Simulation summary

According to DFT-PBEsol, a neutral Cd vacancy (next to 6 O) in Cd5B3O9F in Cm (36-atom cell, from the pure elements) has an E$_{form}$ of 4.44 eV. According to TM, Mg$_{3}$Y$_{3}$CuZnGa in P3, No. 143 has a density of states within about 0.4 eV of the Fermi energy of 0.754 states/eV per atom. According to DFT (r2SCAN), the (100) surface of SrO2 in Immm (10.5 Å film) has a calculated energy gap of 2.13 eV. According to DFT-PBEsol, a (11$\bar{2}$0)-oriented surface of LaAuGe in P$\bar{6}$m2, No. 187 (t$_{film}$ = 11.0 Å) has a calculated energy gap of 0.00 eV. According to r2SCAN+SOC, a (010)-oriented surface of ordered InP$_{0.4}$Sb$_{0.6}$ in Immm, No. 71 (t$_{film}$ = 5.8 Å) has a workfunction of 4.84 eV. At the optPBE-vdW level, Ti$_{6}$Mo$_{2}$AlCo$_{3}$ in Cmmm, No. 65 shows a density of states within about 0.4 eV of the Fermi energy of 0.848 states/eV per atom, a spin polarisation in the vicinity of the Fermi level of 6.44 % and a max. atomic spin moment m$_{s}$ of 0.544 Bohr magnetons. At the DFT-PBEsol level, a (010)-oriented surface of Zr$_{5}$NbC$_{6}$ in C2/m, No. 12 (t$_{film}$ = 9.8 Å) shows a calculated energy gap of 0.00 eV. At the DFT-PBEsol level, Pd$_{4}$Cu$_{5}$ in Immm, No. 71 shows a Debye temperature from elastic constants of 336.0 K. At the DFT (r2SCAN) level, a (001)-oriented surface of V$_{11}$Mo in Immm, No. 71 (t$_{film}$ = 6.3 Å) shows a workfunction of 4.90 eV. According to DFT (r2SCAN), Rb$_{2}$NaAs in P6$_{3}$/mmc, No. 194 has an average electron effective mass of 0.14 m₀. According to r2SCAN+D4, a neutral Zn vacancy (site 3 of 3) in Cd4Zn3Te7 in Imm2 (28-atom cell) (remark: doubtful) has a calculated largest energy gap near the Fermi level of 1.252 eV. At the hybrid DFT (HSE06) level, L21 ScAg$_{2}$In (remark: doubtful) shows a density of states within about 0.4 eV of the Fermi energy of 0.371 states/eV per atom. At the hybrid DFT (HSE06) level, a (11$\bar{2}$0)-oriented surface of Ba$_{2}$H$_{3}$I in P$\bar{3}$m1, No. 164 (t$_{film}$ = 8.9 Å) shows a calculated minimum vertical band gap of 3.503 eV. According to DFT-PBEsol, a (100) film of Ca2Cu2Ga (about 8 Å thick) has a workfunction of 3.19 eV. According to WC, a Zr-on-Al substitution (6-fold site) in delta-Al$_{3}$Ni$_{2}$ in P$\bar{3}$m1, No. 164 (substitution level 1/18) (remark: doubtful: it includes the strain energy of another functional's geometry) has a substitutional energy of 1.27 eV. At the PET-OMAD-S (machine-learned potential) level, Si substituting for Al in BaAl in R-3m (1 in 14) shows a substitutional energy of -0.53 eV. At the hybrid DFT (HSE06) level, a nanosheet of ordered InSe$_{0.75}$S$_{0.25}$ (remark: doubtful) shows an ionization potential of 6.56 eV. According to hybrid DFT (HSE06), TiV$_{5}$Pt$_{2}$ in P$\bar{4}$m2, No. 115 has a longitudinal sound velocity v$_{l}$ (polycrystalline) of 6.219 km s⁻¹, a transverse sound velocity v$_{t}$ of the polycrystalline aggregate of 3.465 km s⁻¹ and a Debye temperature from elastic constants of 478.4 K. At the r2SCAN+rVV10 level, NaCrF$_{6}$ in Fm$\bar{3}$m, No. 225 shows a spin polarisation in the vicinity of the Fermi level of 100 % and a max. atomic spin moment m$_{s}$ of 0.980 Bohr magnetons. According to DFT (r2SCAN), a neutral Ca vacancy (site 2 of 2) in Ca2MnSnSe4 in P2/m (32-atom cell) has an average displacement of first-nearest-neighbor atoms away from the defect site of 0.147 Å and a maximum host-atom displacement of 0.221 Å. According to HSE03, Ba$_{2}$SrReO$_{6}$ in C2/m, No. 12 has a calculated energy gap of 0.00 eV. According to DFT (r2SCAN), B19 MoRh has a density of states within about 0.2 eV of the Fermi energy of 0.771 states/eV per atom and an average Fermi velocity of 5.246 10⁵ m/s. According to r2SCAN-L, ordered W$_{0.5}$Mo$_{0.5}$SeTe in Cm, No. 8 (remark: doubtful: it includes the strain energy of another functional's geometry) has an enthalpy of formation of -0.39 eV atom⁻¹. At the DFT-PBEsol level, the (110) surface of Pt5Ni4Cu in P4/mmm (5.7 Å film) shows a density of states within about 0.2 eV of the Fermi energy of 1.668 states/eV per atom, a spin polarisation in the vicinity of the Fermi level of -40.91 % and a max. atomic spin moment m$_{s}$ of 0.852 Bohr magnetons.